Simulation summary

Task: estimate the r2SCAN result for FeRu$_{4}$Ir$_{4}$ in I4/mmm, No. 139.
Answer: size of the spin moment per iron atom with spin-orbit interaction included 3.01 Bohr magnetons and total spin magnetic moment with spin-orbit coupling 2.37 μB per formula unit